First-principles data

We ran TM on a Te substitutional on Se in lanthanum palladium selenide LaPd$_{4}$Se$_{2}$ (P4$_{2}$/mnm, No. 136) (1 in every 8 substituted) (remark: doubtful: it includes the strain energy of another functional's geometry) and found that its ΔE$_{sub}$ is 0.01 eV.

When a Ge substitutional on In (site 2 of 2) in indium gallium aluminum phosphide In$_{2}$GaAl$_{3}$P$_{6}$ (Pm, No. 6) (1 in every 4 substituted) is calculated with r2SCAN, the ΔE$_{sub}$ is 1.41 eV.

We ran optB88-vdW on Sn substituting for Sb (5-fold site) in La2PtNi4Sb3 (C222) (1 in 9) (remark: doubtful: it includes the strain energy of another functional's geometry) and found that its ΔE$_{sub}$ is 0.51 eV.

When an As substitutional on O in B3 ZnO (1 in every 16 substituted) is calculated with MACE-MPA-0+D3(BJ) (machine-learned potential), the ΔE$_{sub}$ is 4.62 eV.

We ran r2SCAN on P substituting for O (3-fold site) in Mn5O8 (R-3m) (1 in 16) and found that its ΔE$_{sub}$ is 3.19 eV.

We ran r2SCAN+rVV10+SOC on a Sn substitutional on Ga (site 2 of 2) in AlGa$_{3}$As$_{2}$Sb$_{2}$ (C2, No. 5) (1 in every 12 substituted) (remark: doubtful: it includes the strain energy of another functional's geometry) and found that its ΔE$_{sub}$ is 1.32 eV.

When As substituting for Se in Ba2Zn2O2SeTe (P3m1) (1 in 4) is calculated with r2SCAN, the ΔE$_{sub}$ is 2.35 eV.

When a Sb substitutional on Sn in La-Rh-Al-Sn compound La$_{3}$RhAl$_{3}$Sn$_{2}$ (P31m, No. 157) (1 in every 6 substituted) is calculated with PBEsol, the ΔE$_{sub}$ is -0.40 eV.